{"compound": "α-cristobalite SiO2(101) with 4.9 single silanols per nm²", "system": "band of the O-H stretch of OH bonded to Si (one mode per cell) at the reacting site after the step O-H* + MoOCl4 → O-MoOCl3* + HCl, 1.6 nm² cell", "method": "rev-vdW-DF2", "remark": "the product may have lower forms", "average length of the stretching bonds [Å]": 0.973}
{"compound": "clean (2 × 1) Si(001) surface", "system": "band of the Ge-H stretch of GeH bonded to three Si (one mode per cell) at the reacting site after the step SiH2Cl2(g) → SiHCl2* + H* (at neighbouring atoms of two dimers in one row (bare Ge and bare Ge)), simulation cell of 2.4 nm²", "method": "r2SCAN+rVV10", "remark": "the product may have lower forms", "average length of the stretching bonds [Å]": 1.540, "longitudinal interatomic force constant (Cartesian IFC) of the bond [eV/Å²]": 15.1}
{"compound": "(0001)-oriented β-Si3N4 with 6.0 NH2 and 6.0 NH surface species per nm²", "system": "band of the antisymmetric N-H stretch of weakly hydrogen-bonded NH2 bonded to Si (one mode per cell) at the reacting site after the step N-H* + SiMe2(NMe2)2 → N-SiMe2(NMe2)* + HNMe2, simulation cell of 1.5 nm²", "method": "DFT-PBEsol", "remark": "the product may have lower forms", "average length of the stretching bonds [Å]": 1.020}